When monoclinic AgCuAl₃ [Cm, monoclinic] is calculated with RPBE+D3, the average DOS within approximately ±0.2 eV of the Fermi level is 0.315 states/eV per atom.
When hexagonal Sr₃Hg₃As₂P [P-6, hexagonal] is calculated with PBE+SOC, the average DOS within approximately ±0.2 eV of the Fermi level is 0.376 states/eV per atom.